DFT results

gas-phase reaction B(vinyl)Cl2 → BCl2 + vinyl
functional: a collision-limit estimate on PBE0-D3(BJ)
remark: not checked against measurements
log₁₀ of the upper-bound high-pressure-limit rate coefficient in s⁻¹ at 200 °C: -33.0
log₁₀ of the upper-bound high-pressure-limit rate coefficient in s⁻¹ at 300 °C: -23.9
log₁₀ of the upper-bound high-pressure-limit rate coefficient in s⁻¹ at 400 °C: -17.5